wurtzite GaN in P63mc, As on N's site next to Cd on Ga's site, in its lowest form at each charge by hybrid DFT (HSE06) (remark: a charge isn't stable at this strain; not checked against measurements) -> change in defect formation energy at -2% biaxial strain in the (001) plane for charge state +1, with the Fermi level at the VBM 1331 meV
monoclinic HfO2 in #14, C_{O}–Sc_{Hf} pair, in its lowest form at each charge by hybrid DFT (HSE06) (remark: it may have changed its form; not checked against measurements) -> change in defect formation energy at -2% biaxial strain in the (001) plane for charge state +3, with the Fermi level at the VBM -261 meV